Computed values

Crystal & Space group & System & Functional & Remark & Result & lab value \\
\hline
CdI2-type ferrous bromide & - & two-dimensional structure, 2 monolayers & RPBE & - & net magnetization 1.33 μB/atom & - \\
Ni4CuAuIn6 & Immm & - & LDA & doubtful: it includes the strain energy of another functional's geometry & formation energy from the elements -0.15 eV/atom & - \\
CoCuSn2 & P-3m1 & (10-10) surface, 6.9 Å film & GGA-PBEsol & - & D(E) averaged from about 0.2 eV below to about 0.2 eV above E_F 0.663 states/eV per atom & - \\
Pb₄SnSeTe₃S & Imm2, No. 44 & - & PET-MAD-S 1.6 (machine-learned potential) & doubtful: the cell and its end members may not have kept one structure & energy relative to the composition-weighted average of Pb₄SnSeTe₄ and Pb₄SnSeS₄ in their Imm2 forms 21.14 meV atom⁻¹ & - \\
ordered AlAs₀.₅Sb₀.₅ & R3m, No. 160 & neutral Al vacancy defect (Vac_Al) (next to 1 As and 3 Sb), 28-atom host supercell & r²SCAN & doubtful & theoretical widest DOS gap near the Fermi level E_F 0.361 eV & - \\
TlGaSeTe & P3̄m1, No. 164 & - & PBE+D3(BJ) & - & lattice constant a 4.065 Å; unit-cell parameter c 16.64 Å; calculated density 6.704 g/cm^3; mean NN distance 2.665 Å; average layer spacing d_avg 8.319 Å & - \\
Si3As4 & P-43m & Sn substituting for As, 1 in 16 & LDA & - & lattice constant a 5.282 Å; mean dopant-site bond length (CN = 3) 2.576 Å; atomic volume change ΔΩ/Ω_0 1.578 % & - \\
RhCoPt₂ & C2/m, No. 12 & - & MACE-MPA-0 (machine-learned potential) & - & formation energy from the elements -0.01 eV/atom & - \\
HfSSe & - & neutral Se vacancy defect (Vac_Se) in a sheet, 36-atom host supercell & r²SCAN & - & thickness t measured between outermost atomic centres 3.425 Å; average nearest-neighbor outward relaxation at the defect site 0.394 Å; largest host-atom relaxation distance 0.395 Å & - \\
Cs₄NF & C2/m, No. 12 & - & WC & doubtful: it includes the strain energy of another functional's geometry & formation energy from the elements -0.84 eV/atom & - \\
Ti₄CdAlC₂ (112̄0) surface & P6̄m2, No. 187 & 6.1 Å thick film & GGA-PBEsol & - & D(E) averaged from about 0.2 eV below to about 0.2 eV above E_F 0.884 states/eV per atom & - \\
ordered SnSe₁.₅S₀.₅ & R3̄m, No. 166 & - & GGA-PBE & doubtful & hole effective mass (harmonic mean over directions) 0.759 m0 & - \\
bismuth tribromide (BiBr₃) & C2/m, No. 12 & - & PBE+D4 & doubtful: it includes the strain energy of another functional's geometry & formation energy from the elements -0.99 eV/atom & BiBr3 (P21/c): formation enthalpy = -63 kcal/mol (298 K) \\
ordered In₀.₆Ga₀.₄As₀.₆Sb₀.₄ (112̄0) surface & R3m, No. 160 & 8.8 Å thick film & PET-OMat-S+D3(BJ) (machine-learned potential) & - & surface energy per unit area 0.58 J/m2 & - \\
ordered Mg₀.₄Hg₀.₂Zn₀.₄Te & R3m, No. 160 & - & PBEsol+D3(BJ) & - & theoretical minimum direct energy gap 0.833 eV & - \\
Si3Ge2Sn & P3m1 & (11-20) surface, 8.1 Å film, hydrogen-capped & GGA-PBE & - & valence band maximum below the vacuum level 4.57 eV & - \\
δ′-dititanium nitride & - & neutral interstitial H (Hᵢ), 30-atom host supercell & LDA & - & D(E) averaged from about 0.4 eV below to about 0.4 eV above E_F 0.498 states/eV per atom & - \\
alpha-quartz silicon dioxide (0001) surface & P3₁21, No. 152 & 16.4 Å thick film & MACE-MPA-0 (machine-learned potential) & - & surface energy per unit area 2.18 J/m2 & SiO2 (quartz, P3121): mean surface energy = 0.78 J/m² (powder) \\
TiNbW2S4Se4 & P-6m2 & Sb substituting for Se (site 1 of 2), 6.25% Sb & GFN1-xTB (tight binding) & - & D(E) averaged from about 0.4 eV below to about 0.4 eV above E_F 0.640 states/eV per atom & - \\
Zr2InC MAX phase & P63/mmc & - & GGA-PBE & - & D(E) averaged from about 0.4 eV below to about 0.4 eV above E_F 0.334 states/eV per atom & - \\
LaPrZn₆Si₄ & P6/mmm, No. 191 & - & PW91 & doubtful: the run may have ended in a false, metastable or unconverged electronic or spin state & D(E) averaged from about 0.4 eV below to about 0.4 eV above E_F 0.481 states/eV per atom; spin polarization near E_F 9.64 %; maximum spin magnetic moment on a single atom 2.605 μ_B & - \\
Ru₃Pt (100) surface & Imm2, No. 44 & 4.1 Å thick film & MACE-MPA-0 (machine-learned potential) & - & surface energy per unit area 2.73 J/m2 & - \\
GST-124 (GeSb₂Te₄) & R3̄m, No. 166 & - & GGA-PBE & doubtful & D(E) averaged from about 0.2 eV below to about 0.2 eV above E_F 0.321 states/eV per atom & - \\
GaB6As & C2 & neutral O interstitial, 32-atom cell & r²SCAN & - & largest host-atom relaxation distance 0.411 Å & - \\